Computed values

r2SCAN+rVV10 predicts that an N atom (in C4H12N, which has no bond to the surface; bonded to 3 H and C; donating 2 H bonds to O) of reacted tBuNH2 (turned into C4H12N (with H from the slab, with no bond to the surface)) on amorphous SiO2 with 4.1 OH per nm² (coverage 0.69 per nm²) (remark: one small patch, and a learned potential made the glass; the surface is metastable, as it has a lower form; other products may be lower) has a shortest N–H bond length of 1.02 Å, a longest N-H bond distance of 1.09 Å, a bonded N–C distance of 1.52 Å, a closest H···O contact among donated hydrogen bonds of 1.51 Å and a height relative to the topmost heavy atom of the surface before adsorption of 0.5 Å.